DFT results

DFT (r2SCAN) predicts that Heusler ScNi2Sn in Fm-3m has a theoretical density of 7.80 g cm⁻³, an energy relative to competing phases of 6 meV per atom, an atomization energy per atom of 4.65 eV/atom and an electronic density of states at the Fermi level N(E_F) of 0.57 per eV per atom.

vdW-DF-cx predicts that MgAs2Te2Se2 in R-3m has a theoretical density of 5.59 g cm⁻³ and an energy relative to competing phases of 31 meV per atom.